We ran PET-OMat-S (machine-learned potential) on La2Li3AlSn4 (space group P-4m2) and found that its volume per atom is 23.5 Å^3/atom. We ran r²SCAN on B2 CoAl (space group Pm-3m) and found that its volume per atom is 11.3 Å^3/atom.